Computed values

Crystal & Symmetry & Case & Theory & Remark & Result \\
\hline
TiN (100), bare & - & RuO4 adsorbed on a full inhibitor layer of thiophene (bound by thiophene → C4H3S* + ½ H2; 3.9 per nm²), less one molecule per cell,, 1.78 nm² cell, gas at 10 Pa & transition-state theory on r2SCAN+rVV10 & not checked against measurements; its electronic state is in doubt; with estimated vibrations & log10 of the equilibrium site occupancy (fraction of sites) by the intact molecule at 250 °C, neglecting reactions 0.0 \\
Si dangling bond (backed by three O) near the interface of nitrided SiO2 on Si0.75Ge0.25(110) strained to Si & - & 6.1 Å into the amorphous SiO2 from interface 1 & TASK & one site in one model; shallow levels aren't counted & sole stable charge state within the Si0.75Ge0.25 band gap 0.00 e \\
copper & Fm-3m & pair of substitutional manganese (replacing copper) and interstitial hydrogen atoms, 108-site supercell, 4.01 Å apart, sharing 1 host neighbour, H beside 6 Cu & DFT-r2SCAN & - & nearest H–Cu separation 1.82 Å \\
an adlayer of dmap on Ni/Si-terminated NiSi(111) & - & 1.54 nm² cell, dmap: 1-dimethylamino-2-propoxide & RPBE//rev-vdW-DF2 & not checked against measurements; the surface itself rearranges; a forced packing, past saturation & E_form per adsorbate (average), coverage 5.2 nm⁻², gas-phase references CH4, H2O, NH3 and H2 7.79 eV \\
a-MoO3 surface (4.1 OH nm⁻²) representing the native oxide of molybdenum & - & reaction Ru(acac)2(CO)2 → Ru(acac)2(CO)* + CO (Ru(acac)2(CO)2 = bis(acetylacetonato)dicarbonylruthenium), 1.46 nm² cell, gas at 10 Pa & transition-state theory on HSE06-D3(BJ)//r2SCAN+rVV10 & r2SCAN+rVV10 missed its lab check on sticking probabilities; an upper limit; from a constrained structure, not a true saddle; its electronic state is in doubt; one patch of a glass that a learned potential made; with estimated vibrations & log₁₀ of the net reaction rate per surface site (s⁻¹) at 150 °C, side reactions ignored -11.8; log₁₀ of the net reaction rate per surface site (s⁻¹) at 250 °C, side reactions ignored -10.4; log₁₀ of the net reaction rate per surface site (s⁻¹) at 350 °C, side reactions ignored -9.5; log₁₀ of the net reaction rate per surface site (s⁻¹) at 450 °C, side reactions ignored -8.7 \\
isolated neutral S–Mn atom pair & - & lowest electronic state found, relative to the separate atoms & scalar-relativistic MP2 & not checked against measurements & V(r = 0.5 Å) 813.5 eV; V(r = 0.6 Å) 475.1 eV; V(r = 0.7 Å) 284.4 eV; V(r = 0.8 Å) 165.1 eV; V(r = 0.9 Å) 96.29 eV; V(r = 1 Å) 60.01 eV \\
amorphous 1:3:2 indium-gallium-zinc oxide & - & O atom (bonded to 2 In and 2 Ga; 2.36 Å from the defect) at an O vacancy holding two H (charge +2; as one H on metal and a hydroxyl; the missing O was bonded to 1 In, 1 Ga and 2 Zn; nearest metals Ga at 1.7 Å, Zn at 2.1 Å, Zn at 2.3 Å, In at 2.8 Å and Ga at 3.5 Å) & HSE06 on r2SCAN geometries & such values missed their lab check; a learned potential made the glass & electric quadrupole coupling constant C_Q of the O-17 nucleus 1.31 MHz \\
non-crystalline SiC hydrogenated to 42 at.% H (cell formula Si40C44H60) & - & one H2 molecule & transition-state theory on rev-vdW-DF2 on r2SCAN+rVV10 geometries & not checked against measurements; the glass is a bond-switching model; uncertain by an order of magnitude or more; a real film may be far more permeable & log10 of the permeation coefficient in mol/(m·s·Pa) (low-pressure limit, 25 °C, median of 5 cells) -28.4; log10 of the permeation coefficient in mol/(m·s·Pa) (low-pressure limit, 200 °C, median of 5 cells) -22.7; log10 of the permeation coefficient in mol/(m·s·Pa) (low-pressure limit, 400 °C, median of 5 cells) -19.8 \\
the aqueous oxidation of the Si-Si bond of Si(OSiH3)(SiH3)(OH)-SiH3 (a cluster model of silicon with oxygen) by HO2⁻ & - & 3 further explicit waters, etchant at 1 mol/L, multistep oxidation & ωB97M-V/SMD//B3LYP-D4 & this method missed its lab check & electronic energy of the entrance-channel complex relative to the separated-reactant asymptote -76.4 kJ mol⁻¹; electronic energy of the Si–O bond-forming first transition state with respect to the separated reactants -57.9 kJ mol⁻¹; relative electronic energy of the adduct intermediate (separated reactants set to zero) -80.8 kJ mol⁻¹; electronic energy of the second transition state relative to the separated reactants (Si-O forms, Si-Si breaks, O-O breaks and H transfer) -56.1 kJ/mol; ΔEel(separated reactants → product complex) -627.3 kJ mol⁻¹ \\
amorphous In-Ga-Zn oxide (In:Ga:Zn = 1:1:4) & - & Zn atom (bonded to 4 O; 3.69 Å from the defect) at an O vacancy holding one H (charge -1; as H on metal; the missing O was bonded to 4 Zn; nearest metals Zn at 1.1 Å, Zn at 1.6 Å, Zn at 2.2 Å, Zn at 3.2 Å and Zn at 3.3 Å) & DFT-r2SCAN & not checked against measurements; a learned potential made the glass; metals trap two of the electrons, and in HSE06 such forms are almost never as stable as charge +1; includes a lasting rearrangement of the glass; without the cell's charged background, about 0.2 eV higher per unit of positive charge; with the core hole its sign may differ & Zn 1s BE shift (initial state only) vs. mean Zn BE of the defect-free film 0.05 eV; initial-state Zn 1s core-level shift (CLS) from the same atom's binding energy in the pristine structure -0.07 eV \\
monoclinic ZrO2 & P21/c & vacancy on O's site, fourfold O site, charge +2, no free-carrier scattering, averaged over directions & PBEsol (partly with r2SCAN force constants) + T-matrix and Boltzmann transport & the same calculation in r2SCAN missed its lab check on dopants that give free carriers; the defect's scattering is probably a little low; the host's anharmonic force constants fit less well than usual; a lower structure may have been missed; this charge state may not be the stable one & threshold defect concentration (10% decrease in lattice thermal conductivity κ_lat, 300 K) 5.1e+19 cm^-3; threshold defect concentration (50% decrease in lattice thermal conductivity κ_lat, 300 K) 8.7e+20 cm^-3 \\
low-density amorphous structure of InGaZnO4 at 5.24 grams per cubic centimetre & - & O atom (bonded to 2 Ga and 1 Zn; 2.71 Å from the defect) at an O vacancy holding one H (charge +1; as H on metal; the missing O was bonded to 2 In and 1 Zn; nearest metals In at 2.0 Å, In at 2.1 Å, Zn at 2.2 Å, Zn at 3.1 Å and Ga at 3.2 Å) & DFT-r2SCAN & not checked against measurements; a learned potential made the glass; without the cell's charged background, about 0.2 eV higher per unit of positive charge; with the core hole its sign may differ & O 1s BE shift (initial state only) vs. mean O BE of the defect-free film 0.47 eV; initial-state O 1s core-level shift (CLS) from the same atom's binding energy in the pristine structure 0.19 eV \\
interstitial O2 in amorphous InGaZnO_x (In:Ga:Zn = 1:4:1) & - & at a site beside a void where it rests at charge 0 as a triplet O2 molecule, with O bonded to no metal, and O bonded to In at 2.62 Å & DD-PBE0 & a learned potential made the glass; not checked against measurements, and a related check on crystals missed; one site in one model; includes a lasting rearrangement of the glass & (0/2-) CTL below the CBM 1.54 eV; (0/-) CTL below the CBM 1.80 eV \\
Si(100) 2×1 with both atoms of every dimer bearing one Cl & - & etch step (*Si)SiCl3 → *SiCl + SiCl2(g) (SiCl2 leaving; once the site has reacted with 2 Cl2), 1.18 nm² cell & HSE06-D3(BJ)//r2SCAN+rVV10 & not checked against measurements; includes the strain of a crowded layer & ΔE_rxn (to adsorbed products) 0.62 eV \\
clean Mo(110) vs. a-Si3N4 bearing 4.3 NH2/nm² and 4.3 NH/nm² & - & initial uptake of MoCl5 after the inhibitor methanesulfonic acid (100 Pa; a full layer wherever it stays), precursor at 10 Pa & transition-state theory on r2SCAN+rVV10 (no better than guessing on published processes) & this method missed its lab check on sticking probabilities; first steps on ideal surfaces, not a film's selectivity; one patch of a glass that a learned potential made; the limits are for a further step that takes 1 s or no time; the slab has a lower form; this approach missed its lab check on selectivity; uptake on Mo(110) is rough; uptake on Si3N4 is rough & lower limit of log10 r_uptake(Mo(110)) − log10 r_uptake(Si3N4) at 250 °C 5.8; lower limit of log10 r_uptake(Mo(110)) − log10 r_uptake(Si3N4) at 400 °C 1.8; lower limit of log10 r_uptake(Mo(110)) − log10 r_uptake(Si3N4) at 550 °C -0.7; upper bound of log_10(r_Mo(110)/r_Si3N4), r = uptake rate, at 250 °C 18.9; upper bound of log_10(r_Mo(110)/r_Si3N4), r = uptake rate, at 400 °C 13.4; upper bound of log_10(r_Mo(110)/r_Si3N4), r = uptake rate, at 550 °C 11.2 \\
gas-phase reaction ZrCp(NMe2)3 + H2O → ZrCp(NMe2)2(OH) + HNMe2 & - & - & transition-state theory on PBE0-D3(BJ) & not checked against measurements; the reactants first form a complex; the barrier from the reactants' complex may be much higher & base-10 logarithm of the per-molecule reaction rate in s⁻¹ at 200 °C and p(co-reactant) = 100 Pa 2.0; base-10 logarithm of the per-molecule reaction rate in s⁻¹ at 300 °C and p(co-reactant) = 100 Pa 1.9; base-10 logarithm of the per-molecule reaction rate in s⁻¹ at 400 °C and p(co-reactant) = 100 Pa 1.9 \\
a-Ga2O3 + 1 H2O (incorporated molecularly or as 2 OH) & - & charge 0, as two hydroxyls, with O bonded to Ga at 1.90 Å, Ga at 1.92 Å, and O bonded to Ga at 1.87 Å, Ga at 2.25 Å & DFT-r2SCAN & a learned potential made the glass & highest harmonic frequency from a partial Hessian of the defect atoms only 3292 cm-1; average partial charge of that oxygen from Bader analysis -1.31 e \\
wurtzite GaN & P63mc & interstitial Be, in its lowest form at each charge & DFT-HSE06 & not checked against measurements & ΔE^f (q = +2, EF = Ev, hydrostatic, ΔV/V0 = -1.5%) 130 meV; ΔE^f (q = +2, EF = Ev, hydrostatic, ΔV/V0 = +1.5%) -128 meV; ΔE_form (-2% biaxial strain, (001) plane, q = +2, EF at VBM) 272 meV; ΔE_form (+2% biaxial strain, (001) plane, q = +2, EF at VBM) 6 meV; change in defect formation energy at -1% strain under uniaxial stress along [100], charge state +2, Fermi level at the VBM 120 meV; change in defect formation energy at +1% strain under uniaxial stress along [100], charge state +2, Fermi level at the VBM 28 meV \\
gas-phase dissociative electron attachment e⁻ + Co(allyl)(CO) → Co(allyl)⁻ + CO & - & - & B2GP-PLYP-D3(BJ)//ωB97X-D3(BJ) & not checked against measurements; a ground state's spin is unsure; an electronic state is unsure & thermochemical onset at 0 K 2.04 eV \\
zinc-blende Si0.5Ge0.5 & F-43m & Y_Si, an ordered alloy, in its lowest form at each charge & DFT-r2SCAN & not checked against measurements & (+/0) CTL above the VBM 0.05 eV; rate of change with pressure of ET − EV for the (+1/0) level 21 meV/GPa; d[EC − ε(+1/0)]/dP -39 meV/GPa \\
reaction 3 MoO2F2(g) + 4 CO(g) → Mo(s) + 2 MoOF3(g) + 4 CO2(g) & - & - & RPBE//rev-vdW-DF2 & this method missed its lab check, putting depositions too far uphill & electronic contribution to the reaction energy -1.15 eV; ΔrG at 200 °C, pi = 1 bar for every gas -0.09 eV; ΔrG at 300 °C, pi = 1 bar for every gas 0.07 eV; ΔrG at 400 °C, pi = 1 bar for every gas 0.23 eV \\
the gas-phase dissociation SiH2(OSiH3)⁺ → SiH(OSiH3)⁺ + H & - & - & ωB97M-V//ωB97X-D3(BJ) & not checked against measurements & E_diss at 0 K 3.72 eV \\
reaction Ru(Me-amd)2(CO)2(g) + 3 HCHO(g) → Ru(s) + 2 C2H4(g) + 4 HCN(g) + 5 CO(g) + 6 H2(g) & - & Me-amd: N,N'-dimethylacetamidinate & RPBE//rev-vdW-DF2 & this method missed its lab check, putting depositions too far uphill & electronic contribution to the reaction energy 8.89 eV; ΔrG at 200 °C, pi = 1 bar for every gas -1.50 eV; ΔrG at 300 °C, pi = 1 bar for every gas -3.30 eV; ΔrG at 400 °C, pi = 1 bar for every gas -5.11 eV \\
the aqueous cleavage of the Si-O bond of Si(SiH3)3-OH (a cluster model of silicon) by F⁻ & - & 3 further explicit waters, etchant at 1 mol/L, associative path & ωB97M-V/C-PCM//B3LYP-D4 & this method missed its lab check & largest free energy barrier at 25 °C measured from the reactants or any preceding minimum 76.1 kJ mol⁻¹; log10 of the pseudo-first-order Eyring rate constant per bond in s⁻¹ at 25 °C and 1 mol/L etchant -0.5 \\